Calculated properties

Formula; Symmetry; Case; Theory; Remark; Result
alpha-cristobalite SiO2 (101) surface carrying 4.9 × 10¹⁴ single silanols/cm²; -; "band of the bend of OH bonded to Si (mixed with the Si-O stretch of OH bonded to Si; the lower in wavenumber of 2 such; 2 modes per cell) at the reacting site after the step Hf-O-H* + AlMe3 → Hf-O-AlMe2* + CH4 (earlier: HfCl4 binds at O-H and loses Cl as HCl, then H2O replaces the grafted group's Cl with OH, releasing HCl (three times)), cell covering 1.6 square nanometres"; PBEsol; "not checked against measurements; the product may have lower forms; rough, from few k-points"; in-plane IR intensity per cell (x + y) 200 km/mol
Ba/W co-substituted Pca2₁ ZrO2 (Ba on 3.12% of cation sites, W on 3.12% of cation sites); -; cell and ions relaxed to zero stress, single Zr30BaWO64 SQS cell, single-domain state, 1 along the long axis, 3 along P measured from the fluorite phase; PBEsol; not checked against measurements; "elastic stiffness constant C44 76 GPa; elastic stiffness constant C55 74 GPa; elastic stiffness constant C66 108 GPa"
wurtzite GaN; P63mc; B on Ga's site next to Mn on Ga's site, charge 0, spin 2, about C1 symmetry, nucleus: Mn with 4 N at 1.98 to 2.00 Å, part of the defect and with the most spin; DD-PBE0 on HSE06 geometries; -; net unpaired spin inside the atomic Voronoi polyhedron 3.794 electrons
bixbyite In2O3; Ia-3; C on O's site, charge +3, spin 1/2, about C1 symmetry, nucleus: In with 5 O at 2.04 to 2.33 Å, 3.8 Å from the atom with the most spin; DD-PBE0 on HSE06 geometries; this charge is never the stable one; "¹¹⁵In nuclear quadrupole coupling constant 378 MHz; net unpaired spin inside the atomic Voronoi polyhedron 0.035 electrons"
Mn at the (21-31) twin boundary in hcp Ru; -; substituting for Ru, 3.21 solute atoms per nm²; LDA + Landauer transport; "the same calculation in r2SCAN missed its lab check on pure metals' clean boundaries; the functionals differ widely on the added resistance; what a magnetic solute adds depends strongly on the functional; may not be converged"; "spin-up resistance-area product 1.54 fΩ m²; spin-down channel area-specific resistance 1.65 fΩ m²"
Si(100)-(2×1), with one F on each dimer atom; -; "surface Si atom (bonded to F and 2 Si, and to F of the adsorbate; 1.5 Å below the adsorbate-free surface's top heavy atom; one of 2 alike) beside reacted SF6 (split into F4S (with no bond to the surface) and 2 × F (on Si)), coverage 0.85 per nm²"; r2SCAN on r2SCAN+rVV10 geometries; other products may be lower; "net Bader charge of the silicon atom in the ground state 1.53 e; Bader charge on Si in the core-hole state, including the charge of the hole 0.91 e; highest minus lowest initial-state Si 2p3/2 core-level shift (CLS) among like atoms 0.05 eV"
Si/Ti-terminated TiSi(210) with one outermost Si atom replaced by Pt; -; lattice parameters b < c < a; RPBE on rescaled rev-vdW-DF2 geometries; the same calculation in rev-vdW-DF2 missed its lab check on pure metals; "substitution energy of Pt for Si relative to bulk Pt and bulk Si 0.42 eV; segregation energy E_seg with respect to the same type of site at a depth of 5.0 Å (negative if this site is favoured) 0.06 eV"
a free-standing (111) film of 5 cation layers cut from cubic (fluorite, Fm-3m) CeO2; -; with 3 × (O replaced by NH) on each face per 51 Å² cell; r2SCAN+rVV10; not checked against measurements; "average bond length d_avg between surface NH and its 3 coordinating cations 2.44 Å; average Bader charge of surface NH bonded to 3 cations -1.06 e; avg. bond length of surface O (CN = 3) 2.32 Å; mean Bader charge of 3-coordinate oxygen at the surface -1.21 e; avg. bond length of surface O (CN = 4) 2.35 Å; mean Bader charge of 4-coordinate oxygen at the surface -1.19 e"
(111) face of bare nickel; -; ordered monolayer of the amine C12H27N (R-NH2 → RNH2*, R = dodecyl), packing density 4.81 molecules/nm², 1 per supercell; r2SCAN+rVV10 on rev-vdW-DF2 geometries; "this kind of calculation missed its lab check; such changes were mostly too negative"; WF shift vs. uncoated substrate -3.04 eV
amorphous indium gallium oxide with an atomic In:Ga ratio of 1:2; -; "H atom (neighbours In at 1.86 Å (which has 4 O), In at 1.97 Å (5 O); nearest O at 2.58 and 2.58 Å) at interstitial H (charge -1; as H on metal; nearest metals In at 1.9 Å, In at 2.0 Å, Ga at 3.2 Å, Ga at 3.2 Å and In at 3.5 Å)"; HSE06 on r2SCAN geometries; "such values missed their lab check, which had only other elements; a learned potential made the glass; usually not the lowest form at this charge; includes a lasting rearrangement of the glass"; "²H C_Q 0.042 MHz; asymmetry parameter of the nuclear quadrupole interaction 0.54"
gaseous ZrCl; -; name: zirconium monochloride; G0W0@ωB97X-D3(BJ)//ωB97X-D3(BJ); "not checked against measurements; a ground state's spin is unsure"; "binding energy of occupied level 1, counted from the highest, with levels of like energy grouped 6.9 eV; binding energy of occupied level 2, counted from the highest, with levels of like energy grouped 7.0 eV; binding energy of occupied level 3, counted from the highest, with levels of like energy grouped 11.3 eV; binding energy of occupied level 4, counted from the highest, with levels of like energy grouped 12.0 eV; binding energy of occupied level 5, counted from the highest, with levels of like energy grouped 23.6 eV; binding energy of occupied level 6, counted from the highest, with levels of like energy grouped 35.4 eV"
bare monoclinic HfO2(001); -; "surface Hf atom (bonded to 4 O, and to Cl of the adsorbate; 0.8 Å below the adsorbate-free surface's top heavy atom) beside reacted Cl2 (split into Cl (on Hf) and Cl (on O)), coverage 0.95 per nm²"; HSE06 ΔSCF on r2SCAN+rVV10 geometries; "its lab check passed, but had no case like this; the surface is metastable, as it has a lower form; other products may be lower; less sure for a transition metal in a compound"; Hf 4f7/2 chemical shift referenced to the substrate's own Hf 4f7/2 line -0.05 eV
single Ir adatom on clean InP(110); -; -; r2SCAN+rVV10 in VASP; "this method missed its lab check on barriers; the adatom is metastable, as it's lower once it enters or rearranges the surface; it may sink or react before it hops; it lies within the top layers, so is no ordinary adatom; probably depends on the cell's size"; hopping barrier along the easiest diffusion direction 0.465 eV
SiCl4 adsorbed on Ni/Si-terminated NiSi(111) precovered with 1.9 acac per nm²; -; 1.54 nm² cell, acac: acetylacetonate; RPBE//rev-vdW-DF2; "the same calculation in rev-vdW-DF2 missed its lab check on clean surfaces; the clean surface's cell may differ in width"; shift in adsorption energy vs. the clean surface (positive if weaker) 0.04 eV
SiH2I2* dissociating to SiH2I* + I* on Co/Si-terminated CoSi(100) at 3.2 Me-amd/nm²; -; 1.56 nm² cell, Me-amd: N,N'-dimethylacetamidinate; harmonic transition-state theory on optB88-vdW//rev-vdW-DF2; "the same calculation in rev-vdW-DF2 missed its lab check on clean surfaces' barriers; the layer has a lower arrangement that the search missed; the saddle has no imaginary mode on a rigid slab; any barrier to entering the layer is left out; the saddle is mainly another motion than the bond's breaking"; log10 of the reactive sticking probability at 300 °C, assuming no blocking by the layer -2.7
second transition state in the aqueous oxidation of the Si-H bond of Si(OSiH3)2(SiH3)-H (a cluster model of silicon's native oxide) by H2O2 with F⁻; -; "3 further explicit waters, etchant at 1 mol/L, its parts already together, multistep oxidation; at this point: H-O forms, Si-H breaks, O-O breaks and H transfer"; B3LYP-D4/C-PCM; -; "Si–H distance to the leaving group 1.590 Å; unsigned wavenumber of the imaginary mode 656 cm^-1"